DFT results

SiO2(101) (α-cristobalite, single SiOH: 4.9 nm⁻²), C atom (in C4H8O; bonded to 3 H and C) of reacted butanal (turned into C4H9O2 (with OH from the slab, on Si)), θ = 0.61 nm⁻² / r2SCAN ΔSCF on r2SCAN+rVV10 geometries (remark: its lab check passed, but had no case like this; other products may be lower) / C 1s binding energy (referenced to the vacuum level of the adsorbate-free surface, calibrated to one measured line) 290.13 eV